First-principles data

Formula	Symmetry	System	Functional	Result
KAuC2N2	R-3	Na substituting for K (site 1 of 2), 1 in 6	MACE-MPA-0 (machine-learned potential)	substitution energy E_sub 0.37 eV
LuInO3	C2/m	(100) surface, 11.7 Å film	PBE	E_surf 0.95 J/m2